Calculated properties

- subsurface boron occupying an interstitial position in Si-terminated TaSi2(10-12), 1.0 B atoms/nm², lowest-energy site within 2.15 Å below the surface: rev-vdW-DF2 B–Ta NN distance 2.49 angstrom